compound, symmetry, case, functional, remark, result, experimental value
(100) epsilon-dititanium nitride surface, -, 5.0 Å slab, PBE, -, theoretical band gap 0.0 eV, -
ordered ZrSi0.5Ge0.5O4, "I-4, No. 82", "neutral V_{Zr} (site 2 of 2), relative to the pure elements, supercell of 24 atoms", MACE-MPA-0 (machine-learned potential), -, defect formation energy 15.5 eV, -
ordered W0.25Mo0.75S1.5Se0.5, "Cm, No. 8", "neutral V_{S} (site 5 of 6), supercell size: 24 atoms", PBE+D3(BJ), -, theoretical gap between filled and empty levels 0.075 eV, -
HfSnGe2O8, "I-4, No. 82", "neutral V_{O} (2-fold site), relative to the pure elements, supercell of 24 atoms", revPBE, -, defect formation energy 3.3 eV, -
ordered In0.5Al0.5As, "P1, No. 1", "Ti_{In} (site 2 of 3), 1-in-6 replacement", HSE06, doubtful, theoretical widest gap near the Fermi level 1.625 eV; theoretical gap between filled and empty levels 1.625 eV, -
cadmium indium sulfide, "I-4, No. 82", -, rSCAN, -, mean electron mass 0.21 m_e, "CdIn2S4 (Fd-3m): electron mass = 0.3 m_e (density-of-states, Seebeck effect)"
Cs2ClBr, P4/mmm, "neutral Cl-on-Br antisite, 32-atom cell, from the pure elements", PBEsol, -, defect formation energy -0.2 eV, -
spinel zinc gallate, -, "neutral Ga_{Zn}, relative to the pure elements, supercell of 28 atoms", LDA, doubtful: it includes the strain energy of another functional's geometry, defect formation energy 0.9 eV, -
Li4AgCuSb2, "R3m, No. 160", -, PBE, doubtful, mean electron mass 0.07 m_e, -
(110) tin disulfide surface, "I-42d, No. 122", 8.7 Å slab, PBE, -, mean distance to the nearest neighbour 2.364 Å; distance between the film's outermost nuclei 8.489 Å; shortest distance between two atoms 2.229 Å, -
MgBe2B2O6, Pnnm, -, PW91, doubtful: it includes the strain energy of another functional's geometry, energy of formation -2.5 eV/atom, -
(11-20) w-boron nitride surface, -, 7.7 Å slab, PBE, -, electron affinity 2.7 eV, "BN (cubic, F-43m): electron affinity = -0.3 eV"
(010) tantalum pentoxide surface, "Cmmm, No. 65", 12.9 Å slab, PBE0@PBE, -, ionization energy 7.2 eV, -
t-zirconia, -, "Nb_{Zr}, 1-in-8 replacement", r²SCAN, -, net spin moment of the cell 1 μB; largest spin moment on one atom 0.761 μB, -
MoO3-II, P21/m, "sheet, 3 layers", rev-vdW-DF2, -, electron affinity 7.0 eV, MoO3 (Pnma): electron affinity = 6.4 eV
RbAuI3, "C2/m, No. 12", -, SCAN, doubtful: it includes the strain energy of another functional's geometry, energy of formation -0.9 eV/atom, -
NbW3Se8, "Pmm2, No. 25", -, rVV10, -, volume 22 Å³/atom, -
WHfSe2Te2, P-6m2, -, MS2, -, density of states within about 0.4 eV of the Fermi level 0.426 states/eV per atom, -
A15 Nb3Ga, "Pm-3n, No. 223", "Si_{Ga}, 1-in-8 replacement", PET-OMat-S (machine-learned potential), -, substitution energy -0.8 eV, -
(11-20) AlB2-type CaGa2 surface, -, 6.5 Å slab, PBEsol, -, density of states within about 0.2 eV of the Fermi level 1.037 states/eV per atom, -
hafnium germanate, "I41/a, No. 88", -, PBE, -, lattice constant a 4.889 Å; lattice constant c 10.59 Å, "a = 4.85, c = 10.5 Å (scheelite)"
trichromium silicide, "Pm-3n, No. 223", -, r²SCAN, -, density 6.834 g/cm³; mean distance to the nearest neighbour 2.302 Å; lattice constant a 4.472 Å; mean distance from Cr to its 14 nearest neighbours 2.599 Å, "density = 6.46 g/cm³ (X-ray density), a = 4.555 Å (A15)"
BaPdF4, "I4/mcm, No. 140", -, HSE06@PBE, -, theoretical gap between filled and empty levels 3.438 eV, -
BiSbTe3, "Cm, No. 8", -, PET-MAD-S 1.6+D3(BJ) (machine-learned potential), -, shear modulus (Hill average) 15.64 GPa; Young's modulus (Hill average) 39.55 GPa, -
Th2Ni17, "P63/mmc, No. 194", "neutral V_{Th} (20-fold site), supercell size: 38 atoms", r²SCAN, -, density of states within about 0.4 eV of the Fermi level 1.096 states/eV per atom; spin polarisation near the Fermi level -67.22 %; net spin moment of the cell 18.21 μB; largest spin moment on one atom 0.874 μB, -
Hf5Zr, "P-6m2, No. 187", -, r²SCAN, -, density of states within about 0.4 eV of the Fermi level 0.778 states/eV per atom, -
Ta2Ag3W3, "R-3m, No. 166", -, EAM (force field), -, bulk modulus 248 GPa, -
Co5Pd, "Cm, No. 8", -, PBEsol, -, lattice constant a 9.216 Å; lattice constant b 2.536 Å; lattice constant c 5.949 Å, -
α-tin monoxide, -, "2D sheet, N = 2 layers", PBE+D3(BJ), -, ionization energy 4.5 eV, "SnO (P4/nmm): ionisation energy = 4.65 eV (film, p-type, measured in air, photoelectron spectroscopy in air)"
ordered MoS1.5Se0.25Te0.25, "P3m1, No. 156", "neutral V_{S} (site 2 of 6), relative to the pure elements, supercell of 36 atoms", LDA, doubtful: it includes the strain energy of another functional's geometry, defect formation energy 3.5 eV, -
nickel cobalt sulfide, "Fd-3m, No. 227", "P_{S}, 12.5% P doping", r²SCAN, -, lattice constant a 9.286 Å; mean distance from the doped site to its 4 nearest neighbours 2.234 Å; change in volume per atom -0.201 %, -
B6N5P, "Cm, No. 8", "O_{N} (site 3 of 5), 1-in-15 replacement", PBE, -, net spin moment of the cell 0.947 μB; largest spin moment on one atom 0.177 μB, -